First-principles data

r2SCAN+rVV10 gives Sr2Ca2SbAsO in I4mm, tetragonal an electron mass (in the ab plane) of 0.19 m_e and an electron mass (along c) of 1.0 m_e.
r2SCAN+rVV10 predicts that GeOCl2 in Pnna, orthorhombic has an electron mass (along b) of 0.61 m_e, an electron mass (along a) of 0.77 m_e and an electron mass (along c) of 0.84 m_e.